First-principles data

## bare a-Al2O3, surface O atom (bonded to 2 Al; 3.7 Å below the adsorbate-free surface's top heavy atom) beside reacted H2O (split into OH (on Al) and H (on O)), coverage 0.90 per nm²
r2SCAN on r2SCAN+rVV10 geometries results
remark: one small patch, and a learned potential made the glass; other products may be lower
ground-state partial charge on O from Bader analysis: -1.63 e
Bader charge of O with the core hole (hole charge included): -0.90 e

## Si5H12 adsorbed on bare Cu(111), coverage 1.14 per nm², intact
rev-vdW-DF2 results
remark: partly dissociated, with a bond stretched by over 18%; at best metastable, as a reacted form is lower in r2SCAN+rVV10
min. d(Si–Cu), adsorbate Si to surface Cu: 2.32 angstrom

## P42/nmc tetragonal Hf0.5Zr0.5O2, Ni on 6.25% of cation sites, compensating O vacancies on 3.12% of O sites, stress-free, one quasi-random Hf15Zr15Ni2O62 cell
LDA results
remark: the same calculation in r2SCAN+rVV10 missed its lab check
direction-averaged clamped-strain static permittivity: 35.1
smallest principal value of εr^S (static): 20.8
median principal value of the static relative permittivity tensor, constant strain: 37.4
largest principal low-frequency dielectric constant, clamped (fixed strain): 47.1

## N adatom on clean m-HfO2(001), coverage 0.95 per nm²
r2SCAN+rVV10 results
remark: the surface is metastable, as it has a lower form; a bond of the surface opens
min. d(N–Hf), adsorbate N to surface Hf: 2.23 angstrom
min. d(N–O), adsorbate N to surface O: 1.37 angstrom

## the reaction AlCl3* → AlCl2* + Cl* on Mo(321)
rev-vdW-DF2 results
remark: it probably has a faster way to split
Al-Cl separation at the saddle point for the dissociating bond: 2.52 angstrom
magnitude of the imaginary vibrational wavenumber at the saddle point, slab kept rigid: 105 cm-1
q_ads(TS), net Bader charge: -0.67 e
ZPE correction to Ea,fwd: -0.01 eV

## Zr (P63/mmc), Co migration by the interstitial mechanism
optB86b-vdW on r2SCAN geometries results
remark: the same calculation in r2SCAN missed its lab check; a lower path may be missing
highest saddle-point energy relative to the substitutional solute: 0.07 eV

## bare CoSi2(111), ending in a Si-Co-Si trilayer, surface Co atom (bonded to 7 Si, and to C of the adsorbate; 0.7 Å below the adsorbate-free surface's top heavy atom) beside intact adsorbed CO2, coverage 0.91 per nm²
PBEsol ΔSCF on r2SCAN+rVV10 geometries results
remark: its lab check passed, but had no case like this
binding energy offset of the cobalt 2p3/2 photoemission peak from the substrate's own peak: 0.32 eV

## hexagonal Ca1 Zn5 (P6/mmm, no. 191), r2SCAN structure
HSE06 + Boltzmann transport with a constant mean free path results
remark: not checked against measurements
orbital magnetoresistance with the field perpendicular to the current (three-axis average, field × mean free path = 100 T nm): 2.7 %
orbital magnetoresistance with the field perpendicular to the current (three-axis average, field × mean free path = 1000 T nm): 58 %
longitudinal orbital MR (three-axis average, field × mean free path = 100 T nm): 1.2 %
longitudinal orbital MR (three-axis average, field × mean free path = 1000 T nm): 18 %

## Si, fluorine-gold pair (F(i)–Au(Si)), charge +1, spin 1/2, about Cs symmetry, nucleus: Si with 4 Si at 2.34 to 2.35 Å, 3.72 Å from the atom with the most spin
HSE06 results
remark: the isotropic part lacks core polarization
²⁹Si A-tensor principal component of least magnitude: -32.0 MHz
middle principal silicon-29 HFC value by magnitude: -33.0 MHz
²⁹Si principal hyperfine coupling constant of largest magnitude: -53.9 MHz

## gaseous SiMe2(OSiMe3), name: dimethyl(trimethylsiloxo)silicon
ωB97X-D3(BJ) results
energy of zero-point vibrations: 5.184 eV

## non-crystalline GeSe2, reaction Se-Se + HF → Se-F + H-Se of one molecule with one Se-Se bond, at one 2.41 Å bond picked for a low transition state and for a low product, with the attacked Se bonded to 1 Ge and 1 Se, and the leaving Se to 1 Ge and 1 Se at an angle of 86° to the bond
r2SCAN+rVV10 results
remark: this method missed its lab check on reaction energies; a learned potential made the glass
Gibbs energy of reaction ΔrG (25 °C, all partial pressures 1 bar): 1.13 eV
Gibbs energy of reaction ΔrG (400 °C, all partial pressures 1 bar): 1.66 eV
Gibbs energy of reaction ΔrG (900 °C, all partial pressures 1 bar): 2.32 eV

## ligand-loss step Al(CH3CH(CH2)CH3)Cl_ads → AlCl_ads + CH3CH(CH2)CH3_ads on the Al/Ir-terminated IrAl(110) slab
rev-vdW-DF2 results
Al-C separation at the saddle point for the dissociating bond: 2.75 angstrom
magnitude of the imaginary vibrational wavenumber at the saddle point, slab kept rigid: 139 cm-1
q_ads(TS), net Bader charge: 0.54 e
ZPE correction to Ea,fwd: -0.09 eV

## amorphous InGaZnO4 of low density (5.24 g/cm³), In atom (bonded to 6 O; 3.76 Å from the defect) at interstitial H (charge -1; as H on metal; nearest metals In at 1.8 Å, In at 1.9 Å, Zn at 2.8 Å, Zn at 3.0 Å and Zn at 3.3 Å)
LAK on r2SCAN geometries results
remark: such values missed their lab check, which had only other elements; a learned potential made the glass; usually not the lowest form at this charge; includes a lasting rearrangement of the glass; the sign means little, as η is near 1
quadrupole coupling constant C_Q of ¹¹⁵In: -119 MHz

## adlayer of NiCp on Al/Ni-terminated NiAl(110), 1.64 nm² cell
RPBE//rev-vdW-DF2 results
remark: not checked against measurements
E_form per adsorbate (mean, 0.6 nm⁻², reference states Ni(s), CH4(g), H2(g)): 6.15 eV
E_form per adsorbate (mean, 1.2 nm⁻², reference states Ni(s), CH4(g), H2(g)): 6.18 eV
E_form per adsorbate (mean, 1.8 nm⁻², reference states Ni(s), CH4(g), H2(g)): 6.26 eV
E_form per adsorbate (mean, 2.4 nm⁻², reference states Ni(s), CH4(g), H2(g)): 6.31 eV
E_form per adsorbate (mean, 3.0 nm⁻², reference states Ni(s), CH4(g), H2(g)): 6.61 eV
E_form per adsorbate (mean, 3.7 nm⁻², reference states Ni(s), CH4(g), H2(g)): 6.93 eV

## Al(N(CH3)2)(ads) on CoAl(110) terminated by a mixed Al/Co layer
RPBE//rev-vdW-DF2 results
remark: the same calculation in rev-vdW-DF2 missed its lab check
formation energy (reference phases: Al(s), CH4(g), NH3(g), H2(g)): 0.81 eV

## cubic ZnS, tin-for-zinc substitution (Sn(Zn)), net spin 0 μB at charge +2 and 1 μB at charge +1
HISS results
remark: such values missed their lab check
Franck–Condon shift dFC in charge state +2, from the geometry of charge state +1: 0.80 eV
Huang–Rhys factor in charge state +2, starting from the geometry of charge state +1: 22
effective phonon energy ħΩ in charge state +2, along the +2/+1 configuration coordinate: 36 meV
Franck–Condon shift dFC in charge state +1, from the geometry of charge state +2: 0.82 eV
Huang–Rhys factor in charge state +1, starting from the geometry of charge state +2: 24
effective phonon energy ħΩ in charge state +1, along the +2/+1 configuration coordinate: 33 meV